* SiCl4 adsorbed on a clean amorphous InGaZnO4 surface, coverage 0.86 per nm², intact: r2SCAN+rVV10 (remark: one small patch, and a learned potential made the glass; at best metastable, as a reacted form is lower in r2SCAN+rVV10) shortest Cl-Zn bond length between adsorbate and surface 2.35 Å, shortest Si-O bond length between adsorbate and surface 1.74 Å, largest Δr(Si–Cl) upon adsorption 0.256 Å
* atomic Cl adsorbed on hydroxylated wurtzite ZnO(0001), with 5.6 bridging OH per nm², coverage 0.92 per nm²: r2SCAN+rVV10 (remark: the program warned about an electronic state; a self-trapped state could be lower; the gap nearly closes, so it's sensitive to the cell and method; the slab has an unscreened polarization field; a bond of the surface opens) shortest Cl-Zn bond length between adsorbate and surface 2.26 Å